First-principles data

hexagonal MoS₂ (0001) deposited on cubic RbI (100); r2SCAN+rVV10; work of separation: 0.228 J/m²; minimum interfacial distance: 3.58 Å; dipole-induced potential shift at the interface: 0.168 eV
P63mc MoN(10-10) on R-3m CuAlO2(01-12); r2SCAN+rVV10 with HSE06 band edges (remark: this method failed a lab check: a barrier's change between two metals on one substrate); Schottky barrier height for electrons: 1.49 eV; Schottky barrier height for holes: 2.00 eV
Pm-3m SrTiO3(100) on F-43m BN(100); r2SCAN+rVV10 with HSE06 band edges; valence band offset of SrTiO₃ with respect to BN: -1.42 eV; conduction band offset of SrTiO₃ with respect to BN: -3.87 eV
rock-salt PaAs (100) deposited on cubic PmPo (100); r2SCAN+rVV10; work of separation: 0.871 J/m²; minimum interfacial distance: 3.05 Å; CPD: -0.0364 eV